Computed values

r2SCAN meta-GGA predicts that a (11-20) slab of scandium zinc aluminum oxide ScZnAlO4 (R3m) (slab thickness = 4.8 Å) has an electron affinity χ of 2.54 eV. Experiment gives In2O3 (Ia-3) an electron affinity of 4.5 eV. r2SCAN+D3(BJ) gives a (100) slab of indium oxide In2O3 (C2/m) (slab thickness = 19.3 Å) an electron affinity χ of 5.43 eV. rVV10 predicts that the (100) surface of Ga2AlSb3 (Imm2) (8.7 Å film) has an electron affinity χ of 4.10 eV. r2SCAN meta-GGA gives a (11-20) slab of barium silver arsenide BaAgAs (P6_3/mmc) (slab thickness = 6.8 Å) an electron affinity χ of 3.48 eV. r2SCAN meta-GGA gives a (100) slab of Al3PAs2 (I-4m2) (slab thickness = 6.0 Å) an electron affinity χ of 5.02 eV. DFT (PBE) gives the (11-20) surface of MgZnO2 (P3m1) (4.9 Å film) an electron affinity χ of 3.51 eV. DFT (PBEsol) predicts that a (010) slab of lead zirconium sulfide PbZrS3 (Pnma) (slab thickness = 7.4 Å) has an electron affinity χ of 4.37 eV. HSE06 hybrid DFT gives a (001) slab of orthorhombic TaNaO3 (Pnma) (slab thickness = 10.9 Å) an electron affinity χ of 3.02 eV.